First-principles data

Ir3Co intermetallic [No. 139] by HSE06 => calculated band gap 0.00 eV
Pb2CdSnTe4 [R3m], (11-20) surface, 8.9 Å film by HSE06 => calculated band gap 1.19 eV
Nb, slab cut parallel to the (001) plane, slab thickness of about 14 Å by r2SCAN => calculated band gap 0.00 eV
silver copper aluminum sulfide AgCuAl2S4 [No. 121], (100)-oriented surface, 5.3 Å slab by HSE06 => calculated band gap 1.87 eV
Hf2NiGeSi, slab cut parallel to the (010) plane, thickness ≈ 8 Å, indices referred to the ordered cell by SOGGA => calculated band gap 0.00 eV
BaAgCuSeS [No. 12] by HSE06 => calculated band gap 2.06 eV
strontium copper selenide SrCu2Se2 [No. 164] by WC => calculated band gap 0.31 eV
barium copper germanide BaCuGe3, slab cut parallel to the (100) plane, thickness t ≈ 9 Å (ordered-cell indices), Pt substitution at the outermost Cu sites by optPBE-vdW => calculated band gap 0.00 eV
La8AgCu2 [C2/m], (010) surface, 7.7 Å film by HSE06 => calculated band gap 0.00 eV
lithium barium arsenide Li4BaAs2 [No. 166] by HISS => calculated band gap 1.48 eV
Zr5Te4 [I4/m], (001) surface, 7.6 Å film by HSE06 => calculated band gap 0.00 eV
BaNi3P2 [C2/m], (100) surface, 19.8 Å film by PBEsol => calculated band gap 0.00 eV
CdHgSSe [Pmn21], (100) surface, 10.6 Å film by BEEF-vdW => calculated band gap 1.07 eV
Pd6ZnSi [I4/mmm], (100) surface, 6.1 Å film by PBEsol => calculated band gap 0.00 eV
Sr2Au3Al6 [P-62m], (10-10) surface, 13.7 Å film by HSE06 => calculated band gap 0.00 eV
Ca2Sn2AsP [No. 99] by BEEF-vdW => calculated band gap 0.00 eV